reaction of adsorbed cyclo[C(CH(CH3)2)CHCHC(CH3)(O)CHCH] with adsorbed O to adsorbed cyclo[C(CH(CH3)2)CHCC(CH3)(O)CHCH] and OH on Ru(10-15) / harmonic transition-state theory on RPBE//rev-vdW-DF2 (remark: a much lower path may exist) / log10 of the forward rate constant in s⁻¹ (200 °C, per site at unit coverages) -8.3 / log10 of the forward rate constant in s⁻¹ (300 °C, per site at unit coverages) -4.6 / log10 of the forward rate constant in s⁻¹ (400 °C, per site at unit coverages) -2.1 / log10 of the backward rate constant in s⁻¹ (300 °C, per site at unit coverages) 0.6
the reaction MoOCl4* + AlH3* → AlH3Cl* + MoOCl3* on Mo(110) / harmonic transition-state theory on optB88-vdW//rev-vdW-DF2 (remark: the same calculation in rev-vdW-DF2 missed its lab check on barriers; the barrier may be far too high, as the path may not begin at the reactant's lowest pose; only an estimate, as no saddle converged) / log10 of the forward rate constant in s⁻¹ (200 °C, per site at unit coverages) 4.7 / log10 of the forward rate constant in s⁻¹ (300 °C, per site at unit coverages) 5.9 / log10 of the forward rate constant in s⁻¹ (400 °C, per site at unit coverages) 6.8
acac* + N2H4* → Hacac* + NH2NH* on Ir(111), Hacac: acetylacetone (enol), acac: acetylacetonate / harmonic transition-state theory on optB88-vdW//rev-vdW-DF2 (remark: the same calculation in rev-vdW-DF2 missed its lab check on barriers) / log10 of the forward rate constant in s⁻¹ (200 °C, per site at unit coverages) 12.0 / log10 of the forward rate constant in s⁻¹ (300 °C, per site at unit coverages) 12.0 / log10 of the forward rate constant in s⁻¹ (400 °C, per site at unit coverages) 12.1 / log10 of the backward rate constant in s⁻¹ (300 °C, per site at unit coverages) 11.0
Rh(C2H4)2* → Rh(C2H4)* + C2H4* on Al/Rh-terminated RhAl(110) / harmonic transition-state theory on rev-vdW-DF2 (remark: this method missed its lab check on barriers) / log10 of the forward rate constant in s⁻¹ (200 °C) 1.9 / log10 of the forward rate constant in s⁻¹ (300 °C) 3.7 / log10 of the forward rate constant in s⁻¹ (400 °C) 5.0 / log10 of the backward rate constant in s⁻¹ (300 °C, per site at unit coverages) 3.3
reaction Ti(CH3CH(CH3)O)2(NH)* → Ti(CH3CH(CH3)O)2N* + H* on N/Ti-terminated TiN(100) / harmonic transition-state theory on r2SCAN+rVV10//rev-vdW-DF2 (remark: the same calculation in rev-vdW-DF2 missed its lab check on barriers) / log10 of the forward rate constant in s⁻¹ (200 °C) 0.0 / log10 of the forward rate constant in s⁻¹ (300 °C) 2.1 / log10 of the forward rate constant in s⁻¹ (400 °C) 3.6 / log10 of the backward rate constant in s⁻¹ (300 °C, per site at unit coverages) 6.7
loss of the acetylacetonate ligand from Al(CH3CH(CH2)CH3)(acac)* to give Al(CH3CH(CH2)CH3)* and acac* on Al/Sc-terminated Al3Sc(111), acac: acetylacetonate / harmonic transition-state theory on r2SCAN+rVV10//rev-vdW-DF2 (remark: the same calculation in rev-vdW-DF2 missed its lab check on barriers; DFT didn't follow the whole path) / log10 of the forward rate constant in s⁻¹ (200 °C) 6.9 / log10 of the forward rate constant in s⁻¹ (300 °C) 7.9 / log10 of the forward rate constant in s⁻¹ (400 °C) 8.7 / log10 of the backward rate constant in s⁻¹ (300 °C, per site at unit coverages) 7.7
AlH(CH3)* → AlH* + CH3* on Al/Co-terminated CoAl(110) / harmonic transition-state theory on r2SCAN+rVV10//rev-vdW-DF2 (remark: the same calculation in rev-vdW-DF2 missed its lab check on barriers; the slab's lower magnetic state isn't used) / log10 of the forward rate constant in s⁻¹ (200 °C) -6.8 / log10 of the forward rate constant in s⁻¹ (300 °C) -3.5 / log10 of the forward rate constant in s⁻¹ (400 °C) -1.1 / log10 of the backward rate constant in s⁻¹ (300 °C, per site at unit coverages) 3.3
the reaction CHCC* → CCC* + H* on Si-terminated ZrSi2(021) (axes c < a < b) / harmonic transition-state theory on r2SCAN+rVV10//rev-vdW-DF2 (remark: the same calculation in rev-vdW-DF2 missed its lab check on barriers) / log10 of the forward rate constant in s⁻¹ (200 °C) -1.5 / log10 of the forward rate constant in s⁻¹ (300 °C) 1.1 / log10 of the forward rate constant in s⁻¹ (400 °C) 2.9 / log10 of the backward rate constant in s⁻¹ (300 °C, per site at unit coverages) 3.7
the reaction CH3C(CH)NCHCHN* → CH3C(C)NCHCHN* + H* on Al/Ni-terminated NiAl(110) / harmonic transition-state theory on rev-vdW-DF2 (remark: this method missed its lab check on barriers) / log10 of the forward rate constant in s⁻¹ (200 °C) 5.5 / log10 of the forward rate constant in s⁻¹ (300 °C) 6.8 / log10 of the forward rate constant in s⁻¹ (400 °C) 7.7 / log10 of the backward rate constant in s⁻¹ (300 °C, per site at unit coverages) 8.2
the reaction Rh(acac)(CO)2* → Rh(acac)(CO)* + CO* on Rh(111) precovered with 5.7 NH per nm², 1.57 nm² cell, acac: acetylacetonate / harmonic transition-state theory on optB88-vdW//rev-vdW-DF2 (remark: the same calculation in rev-vdW-DF2 missed its lab check on clean surfaces' barriers; may be too fast, as any rise to the separated fragments isn't counted) / log10 of the forward rate constant in s⁻¹ (200 °C) 9.6 / log10 of the forward rate constant in s⁻¹ (300 °C) 10.2 / log10 of the forward rate constant in s⁻¹ (400 °C) 10.7 / log10 of the reaction probability per collision from the gas (300 °C, if the layer doesn't block it) 0.0
the reaction COH* → CO* + H* on Al-terminated Al3Ti(110) / harmonic transition-state theory on r2SCAN+rVV10//rev-vdW-DF2 (remark: the same calculation in rev-vdW-DF2 missed its lab check on barriers) / log10 of the forward rate constant in s⁻¹ (200 °C) 6.8 / log10 of the forward rate constant in s⁻¹ (300 °C) 7.9 / log10 of the forward rate constant in s⁻¹ (400 °C) 8.6 / log10 of the backward rate constant in s⁻¹ (300 °C, per site at unit coverages) -0.6
reaction SiH* → H* + Si* on Ni/Si-terminated NiSi(010) (axes b < a < c) / harmonic transition-state theory on optB88-vdW//rev-vdW-DF2 (remark: the same calculation in rev-vdW-DF2 missed its lab check on barriers) / log10 of the forward rate constant in s⁻¹ (200 °C) 11.3 / log10 of the forward rate constant in s⁻¹ (300 °C) 11.5 / log10 of the forward rate constant in s⁻¹ (400 °C) 11.7 / log10 of the backward rate constant in s⁻¹ (300 °C, per site at unit coverages) 11.1
surface reaction CH3CH(CH2)NC(CH3)O* + O* ⟶ CH3CH(CH)NC(CH3)O* + OH* on the Co(0001) slab / harmonic transition-state theory on RPBE//rev-vdW-DF2 / log10 of the forward rate constant in s⁻¹ (200 °C, per site at unit coverages) 3.4 / log10 of the forward rate constant in s⁻¹ (300 °C, per site at unit coverages) 5.2 / log10 of the forward rate constant in s⁻¹ (400 °C, per site at unit coverages) 6.4 / log10 of the backward rate constant in s⁻¹ (300 °C, per site at unit coverages) 5.6
the reaction NiCl2* → NiCl* + Cl* on Ni-terminated δ-Ni2Si(100) (axes b < a < c) / harmonic transition-state theory on r2SCAN+rVV10//rev-vdW-DF2 (remark: the same calculation in rev-vdW-DF2 missed its lab check on barriers) / log10 of the forward rate constant in s⁻¹ (200 °C) 10.4 / log10 of the forward rate constant in s⁻¹ (300 °C) 10.8 / log10 of the forward rate constant in s⁻¹ (400 °C) 11.1 / log10 of the backward rate constant in s⁻¹ (300 °C, per site at unit coverages) 8.7 / log10 of the reaction probability per collision from the gas (300 °C) 0.0
the reaction CH3C(CH)NH2* → CH3C(CH)NH* + H* on Si-terminated CoSi2(111) / harmonic transition-state theory on RPBE//rev-vdW-DF2 / log10 of the forward rate constant in s⁻¹ (200 °C) 5.0 / log10 of the forward rate constant in s⁻¹ (300 °C) 6.2 / log10 of the forward rate constant in s⁻¹ (400 °C) 7.1 / log10 of the backward rate constant in s⁻¹ (300 °C, per site at unit coverages) 1.0
reaction Ru(Me-amd)(CO)* → Ru(Me-amd)* + CO* on Ru/Si-terminated CsCl-type RuSi(110), Me-amd: N,N'-dimethylacetamidinate / harmonic transition-state theory on RPBE//rev-vdW-DF2 / log10 of the forward rate constant in s⁻¹ (200 °C) 1.3 / log10 of the forward rate constant in s⁻¹ (300 °C) 3.3 / log10 of the forward rate constant in s⁻¹ (400 °C) 4.6 / log10 of the backward rate constant in s⁻¹ (300 °C, per site at unit coverages) 3.7
reaction TiF* + H* → Ti* + HF* on Si-terminated C54-TiSi2(111) / harmonic transition-state theory on rev-vdW-DF2 (remark: this method missed its lab check on barriers; the saddle is only one stage's, and another may be higher; DFT didn't follow the whole path; the saddle is mainly another motion than the bond's breaking) / log10 of the forward rate constant in s⁻¹ (200 °C, per site at unit coverages) -9.8 / log10 of the forward rate constant in s⁻¹ (300 °C, per site at unit coverages) -5.5 / log10 of the forward rate constant in s⁻¹ (400 °C, per site at unit coverages) -2.5 / log10 of the backward rate constant in s⁻¹ (300 °C, per site at unit coverages) 13.0
surface reaction CH4* → CH3* + H* on the Si-terminated MnP-type RhSi(011) surface (axes b < a < c) / harmonic transition-state theory on RPBE//rev-vdW-DF2 / log10 of the forward rate constant in s⁻¹ (200 °C) -2.6 / log10 of the forward rate constant in s⁻¹ (300 °C) -0.3 / log10 of the forward rate constant in s⁻¹ (400 °C) 1.2 / log10 of the backward rate constant in s⁻¹ (300 °C, per site at unit coverages) -0.2 / log10 of the reaction probability per collision from the gas (300 °C) -13.8
decomposition of chemisorbed or physisorbed CNH to surface-bound CN and H on Co/Si-terminated CoSi(100) / harmonic transition-state theory on RPBE//rev-vdW-DF2 / log10 of the forward rate constant in s⁻¹ (200 °C) 0.4 / log10 of the forward rate constant in s⁻¹ (300 °C) 2.4 / log10 of the forward rate constant in s⁻¹ (400 °C) 3.7 / log10 of the backward rate constant in s⁻¹ (300 °C, per site at unit coverages) 7.6
the reaction Al(CH3)ClF* → AlClF* + CH3* on Al-terminated RuAl(100) / harmonic transition-state theory on RPBE//rev-vdW-DF2 (remark: no saddle, as the path falls straight to the products) / log10 of the forward rate constant in s⁻¹ (200 °C) 3.1 / log10 of the forward rate constant in s⁻¹ (300 °C) 4.9 / log10 of the forward rate constant in s⁻¹ (400 °C) 6.1 / log10 of the backward rate constant in s⁻¹ (300 °C, per site at unit coverages) 9.8 / log10 of the reaction probability per collision from the gas (300 °C) -0.4
Cl atom transfer from adsorbed AlClI to the Al-terminated Al3Ta(110) surface, leaving AlI* / harmonic transition-state theory on optB88-vdW//rev-vdW-DF2 (remark: the same calculation in rev-vdW-DF2 missed its lab check on barriers) / log10 of the forward rate constant in s⁻¹ (200 °C) 7.3 / log10 of the forward rate constant in s⁻¹ (300 °C) 8.2 / log10 of the forward rate constant in s⁻¹ (400 °C) 8.8
reaction Ta(N(CH3)2)2(NH2)* + H* → Ta(N(CH3)2)(NH2)* + HN(CH3)2* on N-terminated ε-TaN(10-11) / harmonic transition-state theory on rev-vdW-DF2 (remark: this method missed its lab check on barriers; the saddle is only one stage's, and another may be higher; DFT didn't follow the whole path) / log10 of the forward rate constant in s⁻¹ (200 °C, per site at unit coverages) -12.6 / log10 of the forward rate constant in s⁻¹ (300 °C, per site at unit coverages) -8.0 / log10 of the forward rate constant in s⁻¹ (400 °C, per site at unit coverages) -4.7 / log10 of the backward rate constant in s⁻¹ (300 °C, per site at unit coverages) -2.2
the reaction Nb(CH3O)5* + H* → Nb(CH3O)4* + CH3OH* on Si-terminated NbSi2(10-12) / harmonic transition-state theory on optB88-vdW//rev-vdW-DF2 (remark: the same calculation in rev-vdW-DF2 missed its lab check on barriers; the barrier may be far too high, as the path may not begin at the reactant's lowest pose) / log10 of the forward rate constant in s⁻¹ (200 °C, per site at unit coverages) -0.8 / log10 of the forward rate constant in s⁻¹ (300 °C, per site at unit coverages) 1.8 / log10 of the forward rate constant in s⁻¹ (400 °C, per site at unit coverages) 3.6 / log10 of the backward rate constant in s⁻¹ (300 °C, per site at unit coverages) 8.7
reaction Hf(N(CH3)2)3N* → Hf(N(CH3)2)2N* + N(CH3)2* on Hf/N-terminated HfN(100) / harmonic transition-state theory on r2SCAN+rVV10//rev-vdW-DF2 (remark: the same calculation in rev-vdW-DF2 missed its lab check on barriers; the program warned about an electronic state) / log10 of the forward rate constant in s⁻¹ (200 °C) 0.5 / log10 of the forward rate constant in s⁻¹ (300 °C) 2.7 / log10 of the forward rate constant in s⁻¹ (400 °C) 4.2 / log10 of the backward rate constant in s⁻¹ (300 °C, per site at unit coverages) 3.6